Computed values

DFT-PBEsol predicts that Mn₂NiSi in I4̄m2 (remark: doubtful) has an electronic DOS in a window of about ±0.2 eV centered on the Fermi energy of 0.793 states/eV per atom, a Fermi-surface average of vF of 1.772 10⁵ m/s, a DOS spin polarization near EF of 4.55 % and a max. atomic spin moment ms of 1.811 μB.

DFT-PBE predicts that Pt4Pd2GeSi2 in Immm (-1.5% uniaxial strain along [010]) has an electronic DOS in a window of about ±0.2 eV centered on the Fermi energy of 0.285 states/eV per atom, an E_strained − E_unstrained of 1.151 meV/atom and a uniaxial stress (tension positive) of -1.609 GPa.

WC gives L12 Pd3Fe in Pm-3m (+2.4% biaxial strain in the (001) plane) an electronic DOS in a window of about ±0.2 eV centered on the Fermi energy of 0.832 states/eV per atom, a Fermi-surface average of vF of 3.121 10⁵ m/s, a DOS spin polarization near EF of -44.75 % and a max. atomic spin moment ms of 3.338 μB. Experimentally, unstrained Pd3Fe (Cu3Au type, Pm-3m) has an ordered moment of 2.7 μB (for Fe).

LAK gives SrSnNb₂O₆ in P4/mmm an electronic DOS in a window of about ±0.2 eV centered on the Fermi energy of 0.344 states/eV per atom.

DFT-r2SCAN gives rock-salt tin arsenide in Fm3̄m an electronic DOS in a window of about ±0.2 eV centered on the Fermi energy of 0.303 states/eV per atom and a Fermi-surface average of vF of 15.30 10⁵ m/s.

DFT (LDA) gives palladium (Pd) (+0.5% uniaxial strain along [111]) an electronic DOS in a window of about ±0.2 eV centered on the Fermi energy of 2.148 states/eV per atom and a Fermi-surface average of vF of 2.972 10⁵ m/s.

DFT-PBEsol gives Fe3Co4Pt in Cmmm (+2.4% uniaxial strain along [001], other dimensions held) an electronic DOS in a window of about ±0.2 eV centered on the Fermi energy of 0.655 states/eV per atom, a DOS spin polarization near EF of -50.52 %, a max. atomic spin moment ms of 2.771 μB, an E_strained − E_unstrained of 6.587 meV/atom and a uniaxial stress (tension positive) of 8.221 GPa.

DFT-PBE predicts that MnFeAs in P6̄2m (at 6 GPa) has an electronic DOS in a window of about ±0.2 eV centered on the Fermi energy of 0.524 states/eV per atom, a DOS spin polarization near EF of -66.04 % and a max. atomic spin moment ms of 2.897 μB. In the lab, MnFeAs (tetragonal, P4/nmm) at ambient pressure shows an ordered moment of 3.6 μB (for Mn, 290 K).

DFT (LDA) predicts that molybdenum mononitride (MoN) in P6₃/mmc (-1.6% biaxial strain in the (0001) plane) has an electronic DOS in a window of about ±0.2 eV centered on the Fermi energy of 0.396 states/eV per atom.

DFT (LDA) gives half-Heusler MgPtSb an electronic DOS in a window of about ±0.2 eV centered on the Fermi energy of 0.403 states/eV per atom and a Fermi-surface average of vF of 8.178 10⁵ m/s.

DFT-r2SCAN gives RuRhAl₂ in Fm3̄m (on the lattice of RuCoAl2) an electronic DOS in a window of about ±0.2 eV centered on the Fermi energy of 0.234 states/eV per atom, a Fermi-surface average of vF of 9.463 10⁵ m/s, a polycrystalline shear modulus in the Voigt-Reuss-Hill approximation of 161.0 GPa, a Young's modulus E in the Hill approximation of 407.9 GPa, an elastic stiffness coefficient c11 of 509.6 GPa and an elastic stiffness coefficient c12 of 182.4 GPa.

PW91 predicts that NiAs-type PtSn in P6₃/mmc has an electronic DOS in a window of about ±0.2 eV centered on the Fermi energy of 0.369 states/eV per atom and a Fermi-surface average of vF of 9.642 10⁵ m/s.

DFT-PBE predicts that Ni₆GaAl in P4/mmm has an electronic DOS in a window of about ±0.2 eV centered on the Fermi energy of 0.967 states/eV per atom, a DOS spin polarization near EF of -29.28 % and a max. atomic spin moment ms of 0.201 μB.

SCAN predicts that SrZn₂As₂ in P4/nmm has an electronic DOS in a window of about ±0.2 eV centered on the Fermi energy of 0.240 states/eV per atom.

r2SCAN+rVV10 predicts that CoPtNi₂ in P2/m has an electronic DOS in a window of about ±0.2 eV centered on the Fermi energy of 0.809 states/eV per atom, a Fermi-surface average of vF of 3.328 10⁵ m/s, a DOS spin polarization near EF of -60.56 % and a max. atomic spin moment ms of 2.029 μB.

LAK gives LaPd₃B in Pm3̄m (at 8 GPa) an electronic DOS in a window of about ±0.2 eV centered on the Fermi energy of 0.818 states/eV per atom.